Computed values

Task: estimate the LAK on r2SCAN geometries result for an O atom (bonded to 3 In and 1 Zn; 3.33 Å from the defect) at an O vacancy (charge 0; the missing O was bonded to 2 In and 1 Ga; nearest metals In at 2.4 Å, In at 2.5 Å, Ga at 3.1 Å, Ga at 3.4 Å and In at 3.5 Å) in amorphous InGaZnO4 of low density (5.24 g/cm³) (remark: such values missed their lab check; a learned potential made the glass).
Answer: quadrupole coupling C_Q of ¹⁷O 2.61 MHz